We ran r2SCAN on pyrite-type ZnO2 and found that its directionally averaged lattice thermal conductivity κL at 300 K is 12.66 W m⁻¹ K⁻¹ and its average lattice thermal conductivity of the isotopically pure crystal at 300 K is 12.95 W m⁻¹ K⁻¹.
When Al2InSc2N5 (No. 166) is calculated with r2SCAN, the volume is 10 Å^3/atom.